According to PET-OMat-S (machine-learned potential), ThCd$_{2}$(11$\bar{2}$0) in P6/mmm (7.5 Å thick layer) has a surface energy per unit area of 0.86 J/m^2.
According to r2SCAN, Au$_{2}$Ag$_{7}$Sn$_{3}$ in Amm2 (remark: doubtful) has a near-Fermi-level density of states (DOS, window half-width ≈ 0.4 eV) of 0.297 states/eV per atom.
At the SG4 level, the (001) surface of Ta10Nb in C2/m (21.3 Å film) shows a vacuum work function of 3.70 eV.
At the RS-DDH level, Hf4ZrS2Se8 in P3m1 shows a calculated largest spacing between adjacent energy levels near the Fermi level of 0.879 eV and a calculated gap between the highest occupied and lowest unoccupied levels of 0.879 eV.
According to r2SCAN, Ag3CuZn12 in P4/mmm has a lattice constant a of 3.873 Å and a unit-cell edge length c of 15.35 Å.
According to HSE06, Ba4Sr3CaTe8 in R-3m has a calculated VBM–CBM gap of 2.33 eV.
At the HISS level, a neutral C interstitial in TaTi3C4 in Pm-3m (32-atom cell) shows a near-Fermi-level density of states (DOS, window half-width ≈ 0.4 eV) of 0.179 states/eV per atom.
According to PBEsol, Cd substituting for In (site 1 of 2) in CrAu$_{12}$In$_{3}$ in P4/mmm (on 1 of 6 sublattice sites) has a near-Fermi-level density of states (DOS, window half-width ≈ 0.4 eV) of 0.377 states/eV per atom, an electron spin polarization in an energy window around E$_{F}$ of 0.12 %, a M$_{tot}$ per cell of 8.359 Bohr magnetons and a maximum local spin moment of 3.745 Bohr magnetons.
At the r2SCAN+rVV10 level, Zr substituting for Mg in chalcopyrite magnesium silicon phosphide in I$\bar{4}$2d (on 1 of 10 sublattice sites) shows a M$_{tot}$ per cell of 1.962 Bohr magnetons and a maximum local spin moment of 0.870 Bohr magnetons.
At the HSE06 level, the (101) surface of Y2ScGe2 in P4/mbm (9.1 Å film) shows a calculated VBM–CBM gap of 0.00 eV.
At the HSE06 level, Pd substituting for Ni in HfCoNiIn in F$\bar{4}$3m (on 1 of 8 sublattice sites) shows a near-Fermi-level density of states (DOS, window half-width ≈ 0.4 eV) of 0.154 states/eV per atom, an electron spin polarization in an energy window around E$_{F}$ of 75.35 %, a M$_{tot}$ per cell of 16 Bohr magnetons and a maximum local spin moment of 1.812 Bohr magnetons.
At the r2SCAN level, a neutral Bi-on-Nb antisite in Bi$_{3}$NbO$_{7}$ in C222$_{1}$ (44-atom cell, μ$_{i}$ = μ$_{i}$(pure element)) (remark: doubtful) shows an E$_{f}$ of 7.34 eV.